{"compound": "Ba₂CoNPd", "space_group": "P4/mmm", "method": "r2SCAN meta-GGA", "2p orbital population per N atom (occupied states)": 4.5, "centroid of the occupied N 2p PDOS (E_F = 0) [eV]": -3.50}
{"compound": "Hf2AuIn", "space_group": "P4/mmm", "method": "r2SCAN meta-GGA", "5p orbital population per In atom (occupied states)": 2.4, "centroid of the occupied In 5p PDOS (E_F = 0) [eV]": -3.19}